DFT results

BiTe2 (space group P-3m1), (11-21) surface / r2SCAN+rVV10 (remark: perhaps lowered by a distortion) / surface formation energy 0.23 J/m2
Ta₃VC₄ (100) (space group No. 221) / DFT (PBEsol) / surface formation energy 1.71 J/m2